Calculated properties

Crystal & Symmetry & Case & Functional & Remark & Result & experiment \\
\hline
Cd2SnO4 & Pbam, orthorhombic & - & r²SCAN0 & - & calculated largest spacing between adjacent energy levels near the Fermi level 3.170 eV; calculated HOMO-LUMO energy gap ΔEHL 3.170 eV & - \\
Sc6ZnAl5 & Cmmm, orthorhombic & - & DFT-r2SCAN & - & volume per atom 19.1 Å3/atom & - \\
Hf2Ge & I4/mcm, tetragonal & Be_Ge center, site fraction 1/8 & r²SCAN+SOC & - & density of states within about 0.4 eV of the Fermi energy 0.549 states/eV per atom & - \\
Pd2InSb & P-6m2 & Bi substituting for Sb, 1 in 8 & DFT-PBEsol & - & energy of substitution 0.35 eV & - \\
TiFe2In & P4/mmm, tetragonal & - & DFT-PBEsol & - & cell parameter a 3.004 Å; lattice constant c 5.994 Å; crystallographic density Dx 8.421 g/cm3; average nearest-neighbour interatomic distance 2.559 Å; shortest interatomic contact 2.515 Å & - \\
trigonal LiNbO3 & - & Li_Nb^{0} center, pure-element reservoirs, 40-atom supercell & DFT-PBEsol & - & E_form 12.47 eV & - \\
PtCuZn3 & C2/c, monoclinic & - & optPBE-vdW & doubtful: it includes the strain energy of another functional's geometry & heat of formation -0.26 eV per atom & - \\
Co3CuAl2(110) & P4mm, tetragonal & 5.9 Å thick layer & PBEsol+DMFT & - & largest paramagnetic-state d-shell local moment at long times 1.093 Bohr magnetons; maximum instantaneous local moment of a d shell 1.620 Bohr magnetons; m*/m_band 2.784 & - \\
Mg3Ir2PtIn3(10-10) & P-62m, hexagonal & 13.2 Å thick layer & DFT-r2SCAN & - & average nearest-neighbour interatomic distance 2.691 Å; geometric slab thickness excluding atomic radii 11.92 Å; shortest interatomic contact 2.607 Å & - \\
SrSe2 & C2/c, monoclinic & - & MVS & - & calculated largest spacing between adjacent energy levels near the Fermi level 1.186 eV; calculated HOMO-LUMO energy gap ΔEHL 1.186 eV & - \\
W2Rh9Zn & P4/mmm, tetragonal & Pd_Rh center (site 4 of 4), 11.1% Pd doping & DFT-HSE06 & - & density of states within about 0.4 eV of the Fermi energy 0.490 states/eV per atom & - \\
ScAg8(110) & I4/mmm, tetragonal & 6.1 Å thick layer & DFT-r2SCAN & - & calculated band-gap energy 0.00 eV & - \\
Co3AgCu2(11-20) & P3m1, trigonal & 5.1 Å thick layer & optB88-vdW & - & density of states within about 0.2 eV of the Fermi energy 0.908 states/eV per atom; spin polarization near the Fermi level -58.23 %; highest spin moment of any atom 1.843 Bohr magnetons & - \\
Cs2LuAgCl6 & Fm-3m, cubic & - & RS-DDH & - & calculated largest spacing between adjacent energy levels near the Fermi level 6.744 eV; calculated HOMO-LUMO energy gap ΔEHL 6.744 eV & - \\
YSc2Hf3Ir6 & Immm, orthorhombic & - & DFT-HSE06 & - & heat of formation -1.07 eV per atom & - \\
NiAs-type PdTe(11-20) & - & 12.5 Å thick layer & HSE12s & - & calculated band-gap energy 0.00 eV & bulk PdTe (NiAs type, P63/mmc): band gap = 0 eV (a metal, no gap) \\
Sc5CuSe5S3 & Cm, monoclinic & - & DFT-PBEsol & - & excess enthalpy over a mechanical mixture of F-43m Sc5CuS8 and F-43m Sc5CuSe8 -1.175 meV atom⁻¹; directionally averaged hole effective mass (harmonic mean) 0.812 m₀ & - \\
H3OBr & - & free-standing 2D crystal & MS-B86bl & doubtful & E_vac − E_CBM 2.45 eV & - \\
Hf5TiNi4Zn2 & I4/mmm, tetragonal & - & GAM & - & density of states within about 0.4 eV of the Fermi energy 1.082 states/eV per atom & - \\
BiSb5Te8 & Immm & - & DFT-HSE06 & - & heat of formation -0.07 eV per atom & - \\
SnSTe & C2, monoclinic & - & DFT-PBEsol & - & density of states within about 0.4 eV of the Fermi energy 0.334 states/eV per atom & - \\
RhPdAgIn & F-43m, cubic & - & DFT-PBEsol & - & bulk elastic modulus 167 GPa & - \\
InGa4As4Sb & Imm2 & (010) surface, 8.3 Å film & r²SCAN+D3(BJ) & - & surface energy per unit area 0.76 J m-2 & - \\
ScCuSnSe2Te(110) & Cmcm, orthorhombic & 11.3 Å thick layer & r²SCAN+SOC & doubtful: it includes the strain energy of another functional's geometry & surface energy per unit area 0.33 J m-2 & - \\